Calculated properties

| compound | symmetry | system | observed | theory | remark | result |
|---|---|---|---|---|---|---|
| Rh3Pt2 | R-3m | - | - | SevenNet-l3i5 (machine-learned potential) | - | lowest optical phonon at the zone centre (negative if imaginary) 44.57 cm⁻¹ |
| tetragonal SrKAs | P4/nmm, no. 129 | lattice fixed to that of KSrSb | - | DFT-r2SCAN | - | calculated smallest direct gap 1.032 eV |
| hexagonal NiPtCo4 | P-6m2, no. 187 | - | - | vdW-DF | - | density of states within about 0.2 eV of the Fermi level 0.783 states/eV per atom; spin polarisation near the Fermi level -59.97 %; largest spin moment on one atom 1.712 μB |
| rhombohedral GaV3Mn2S8 | R-3m, no. 166 | - | - | DFT-r2SCAN | not the ground state | bulk modulus 86 GPa |
| MoWN4 | P-6m2 | - | - | revTPSS | - | hole mass (harmonic mean over directions) 0.415 m_e |
| monoclinic Sn4Ag2Pt | C2/m, no. 12 | - | - | DFT-PBEsol | - | elastic Debye temperature 207.7 K |
| triclinic SnZnCu2SSe3 | P1, no. 1 | -0.5% [001] uniaxial strain | - | DFT-r2SCAN | - | volume 22 Å³/atom |
| trigonal ZnPt3Mn2 | P-3m1, no. 164 | - | - | DFT-r2SCAN | not the ground state | density 14.28 g/cm³; mean distance to the nearest neighbour 2.662 Å; lattice constant a 4.372 Å; lattice constant c 10.68 Å; mean distance from the Pt site to its first shell of neighbours 2.814 Å |
| orthorhombic Ga2In2YAs5 | Immm, no. 71 | - | - | DFT-PBEsol | - | volume 22 Å³/atom |
| cotunnite HfO2 | Pnma, no. 62 | biaxial ε∥ = -1.5%, (001) plane | unstrained HfO2 (phase not stated): smallest direct gap = 5.9 eV | DFT-HSE06 | - | calculated smallest direct gap 4.886 eV |
| tetragonal CrK3O4 | I-42m, no. 121 | - | - | DFT-HSE06 | - | largest spin moment on one atom 0.958 μB |
| monoclinic Ni3Co5Fe2 | C2/m, no. 12 | - | - | MACE-MPA-0 (machine-learned potential) | - | energy of formation 0.0 eV/atom |
| monoclinic CrSO4 | C2/c, no. 15 | - | - | vdW-DF-cx | - | largest spin moment on one atom 3.739 μB |
| tetragonal Pt3Fe | I4/mmm, no. 139 | (001)-plane biaxial strain: +1.5%, cell clamped out of plane | - | r2SCAN+rVV10 | - | mean in-plane stress, positive in tension 7.541 GPa |
| tetragonal AgPd2 | I4/mmm, no. 139 | - | - | vdW-DF-cx | - | density of states within about 0.2 eV of the Fermi level 1.119 states/eV per atom; mean Fermi velocity 3.086 10⁵ m/s |
| tetragonal HfCrCN | I-4m2, no. 119 | - | - | DFT-r2SCAN | - | lattice constant a 4.430 Å; lattice constant c 8.779 Å; density 9.890 g/cm³; mean distance to the nearest neighbour 2.167 Å |